Simulation summary

Calculations on scandium sesquitelluride(10-10) (No. 148) (d<sub>slab</sub> = 8.1 Å) with HSE06 hybrid DFT yield a conduction band minimum below the vacuum level of 4.38 eV.

With GGA-PBEsol, we obtain for VMoAs<sub>4</sub>(010) (No. 8) (d<sub>slab</sub> = 8.2 Å) an E<sub>surf</sub> of 1.62 J/m^2.

Calculations on the neutral Pb self-interstitial (Pb<sub>i</sub>) in ordered PbS<sub>0.875</sub>Se<sub>0.125</sub> (No. 65) (cell size N<sub>atoms</sub> = 32) with GGA-PBEsol yield a greatest distance moved by any host atom of 1.405 Å.

With r²SCAN-L, we obtain for the neutral Cr self-interstitial (Cr<sub>i</sub>) in Cr<sub>2</sub>Ta<sub>2</sub>C<sub>3</sub> (No. 2) (cell size N<sub>atoms</sub> = 35) a density of states N(E) averaged over approximately E<sub>F</sub> ± 0.4 eV of 0.542 states/eV per atom.

Calculations on Mo<sub>3</sub>WCr<sub>2</sub>Pd<sub>2</sub>N<sub>2</sub> (No. 69) with GGA-PBEsol yield a magnetization M of 0.06 Bohr magnetons per atom.

Calculations on the (010) surface of Co2Pt6Ni (Fmmm) (22.5 Å film) with r2SCAN meta-GGA yield a mean NN distance of 2.596 Å, a distance between the top and bottom atomic planes of the slab of 20.56 Å and a closest atom–atom distance of 2.577 Å.

Calculations on Ta<sub>4</sub>V<sub>3</sub>C<sub>7</sub> (No. 166) with MS-B86bl yield a density of states N(E) averaged over approximately E<sub>F</sub> ± 0.4 eV of 0.434 states/eV per atom.

Calculations on the neutral Al self-interstitial (Al<sub>i</sub>) in Ga<sub>4</sub>AlAs<sub>3</sub>Sb<sub>2</sub> (No. 8) (cell size N<sub>atoms</sub> = 30) with HSE06 hybrid DFT yield a calculated widest DOS gap near the Fermi level E<sub>F</sub> of 0.361 eV and a calculated energy of the lowest unoccupied state relative to the highest occupied state of 0.000 eV.

Calculations on a Zn-on-Pt substitution (Zn<sub>Pt</sub>) in TiPtSi (No. 186) (sublattice concentration 1/12) with r²SCAN+SOC yield a density of states N(E) averaged over approximately E<sub>F</sub> ± 0.4 eV of 0.410 states/eV per atom.

With GGA-PBEsol, we obtain for the (10-10) surface of CaLa2Te3 (P-3m1) (15.5 Å film) an E<sub>surf</sub> of 1.01 J/m^2.

Calculations on the (010) surface of Zr2VN3 (Immm) (4.5 Å film) with r2SCAN meta-GGA (remark: doubtful: it includes the strain energy of another functional's geometry) yield an E<sub>surf</sub> of 1.41 J/m^2.

Calculations on an As-on-O substitution (As<sub>O</sub>) (3-fold site) in YSeO<sub>3</sub>F (No. 11) (doped with 8.33% arsenic) with r2SCAN meta-GGA yield an a of 4.369 Å, a cell length b of 7.048 Å, a c lattice constant of 6.562 Å, an avg. dopant–NN distance of 2.371 Å and a lattice volume change on a per-atom basis of 0.445 %.

Calculations on a Te-on-S substitution (Te<sub>S</sub>) in ordered MgS<sub>0.25</sub>Se<sub>0.75</sub> (No. 31) (sublattice concentration 1/8) with HSE06 hybrid DFT yield an a of 8.389 Å, a cell length b of 7.266 Å, a c lattice constant of 6.751 Å, a mean distance between the dopant and its 4 nearest neighbours of 2.734 Å and a lattice volume change on a per-atom basis of 1.246 %.

Calculations on Y<sub>3</sub>CoAl<sub>3</sub>Sn<sub>2</sub>(10-10) (No. 189) (d<sub>slab</sub> = 18.6 Å) with HSE06 hybrid DFT yield a calculated bandgap energy of 0.00 eV.

With r²SCAN+rVV10, we obtain for a Cd-on-Al substitution (Cd<sub>Al</sub>) in Al<sub>2</sub>B<sub>5</sub>N<sub>7</sub> (No. 8) (sublattice concentration 1/6) a calculated widest DOS gap near the Fermi level E<sub>F</sub> of 2.289 eV and a calculated energy of the lowest unoccupied state relative to the highest occupied state of 0.290 eV.

With r2SCAN meta-GGA, we obtain for A15 Ta<sub>3</sub>Sn an a of 5.295 Å. Measurements on Ta3Sn (Pm-3n) find a = 5.28 Å (A15).

Calculations on AuCuIn (No. 107) with DFT-LDA (remark: doubtful: it includes the strain energy of another functional's geometry) yield a formation energy of -0.05 eV per atom.

Calculations on Ir<sub>3</sub>Pt(11-20) (No. 166) (d<sub>slab</sub> = 8.2 Å) with DFT-LDA yield a work function φ of 4.95 eV.

Calculations on a Zr-on-Nb substitution (Zr<sub>Nb</sub>) in cubic perovskite BaNbO<sub>3</sub> (No. 221) (doped with 14.3% zirconium) with r2SCAN meta-GGA yield a density of states N(E) averaged over approximately E<sub>F</sub> ± 0.4 eV of 0.239 states/eV per atom.

Calculations on Rb<sub>2</sub>CuCl<sub>2</sub>Br<sub>2</sub>(110) (No. 64) (d<sub>slab</sub> = 9.8 Å) with HSE06 hybrid DFT yield a maximum local spin moment of 0.545 μB.

With GGA-PBEsol, we obtain for a (100) film of SrZnAsF (about 8 Å thick, with P for the outermost As) a calculated bandgap energy of 1.16 eV.

Calculations on rhombohedral NdOF (R-3m) with r2SCAN meta-GGA yield a maximum local spin moment of 2.902 μB.

Calculations on InGaAlTe<sub>4</sub> (No. 82) with HSE06 hybrid DFT yield a calculated bandgap energy of 0.00 eV.

With GGA-PBEsol, we obtain for CaPt<sub>2</sub>GaSi (No. 129) a density of states N(E) averaged over approximately E<sub>F</sub> ± 0.2 eV of 0.555 states/eV per atom, an elastic stiffness constant C<sub>11</sub> of 150.2 GPa, an elastic stiffness constant C<sub>12</sub> of 91.00 GPa, an elastic stiffness constant C<sub>13</sub> of 124.6 GPa, an elastic stiffness constant C<sub>33</sub> of 191.4 GPa and an elastic stiffness constant C<sub>44</sub> of 49.57 GPa.

Calculations on a vanadium-on-Ti substitution in TiWPt<sub>2</sub>Si<sub>4</sub> (No. 123) (sublattice concentration 1/4) with GGA-PBEsol yield a density of states N(E) averaged over approximately E<sub>F</sub> ± 0.4 eV of 0.520 states/eV per atom, an electron spin polarization in an energy window around E<sub>F</sub> of 2.71 %, a total spin moment m<sub>s</sub> of the cell of 1.057 μB and a maximum local spin moment of 0.595 μB.

With MS0, we obtain for a neutral Ta-on-Mo antisite defect (Ta<sub>Mo</sub>) in a sheet of TaMoSe<sub>4</sub> (cell size N<sub>atoms</sub> = 36) a density of states N(E) averaged over approximately E<sub>F</sub> ± 0.4 eV of 0.456 states/eV per atom.

With rVV10, we obtain for a Bi-on-Se substitution (Bi<sub>Se</sub>) (site 3 of 7) in Ta<sub>2</sub>W<sub>2</sub>SSe<sub>7</sub> (No. 156) (sublattice concentration 1/21) a ΔE<sub>sub</sub> of 2.28 eV.

Calculations on a neutral Cs vacancy in Cs2Cu3SnF12 (R-3m) (36-atom cell) with r²SCAN+D3(BJ) (remark: not the ground state; doubtful: the moment doesn't fit the electron count, so bands are partly filled on this k-mesh) yield a total spin moment m<sub>s</sub> of the cell of 6.556 μB and a maximum local spin moment of 0.860 μB.

With r²SCAN+D3(BJ), we obtain for Hg4Se3S (Pm) (remark: doubtful: the cell and its end members may not have kept one structure) an energy of mixing ΔE<sub>mix</sub> (reference states: HgS and HgSe, both in space group Pnma) of 3.524 meV atom⁻¹.

Calculations on Hf<sub>5</sub>Zr<sub>3</sub>Pt<sub>2</sub>Cu<sub>2</sub> (No. 8) with GGA-PBEsol yield a density of states N(E) averaged over approximately E<sub>F</sub> ± 0.4 eV of 0.668 states/eV per atom and an energy of mixing ΔE<sub>mix</sub> (reference states: Hf<sub>4</sub>PtCu and Zr<sub>4</sub>PtCu, both in space group Cmmm) of 0.733 meV atom⁻¹.

With GGA-PBEsol, we obtain for the (11-20) surface of MoRu4Co (P-6m2) (5.4 Å film) a calculated bandgap energy of 0.00 eV.

With GGA-PBEsol, we obtain for W<sub>5</sub>Mo (No. 123) a formation energy of 0.00 eV per atom.